| crystal | space group | case | theory | remark | result |
|---|---|---|---|---|---|
| rutile phase of TiO₂ | - | (111) film strained 50% of the way to the lattice of MoO2, space group C2/c | r²SCAN+rVV10 | not checked against measurements | normalized projection of the VBM onto O atoms 0.96; Ti character of the CBM 0.96 |
| RhSi | Pnma | 0.2 at.% excess Si | PBEsol + transition-state theory with r²SCAN vibrations | the same calculation in r2SCAN missed its lab check on diffusion in compounds; a lower path may exist | Ea of Rh net-transport diffusivity (not tracer) at 300 °C, ∥ c 3.08 eV; base-10 logarithm of the net-transport diffusion coefficient of rhodium along [001], as distinct from its tracer value, in cm²/s at 100 °C -46.7; base-10 logarithm of the net-transport diffusion coefficient of rhodium along [001], as distinct from its tracer value, in cm²/s at 300 °C -32.2; base-10 logarithm of the net-transport diffusion coefficient of rhodium along [001], as distinct from its tracer value, in cm²/s at 400 °C -28.2 |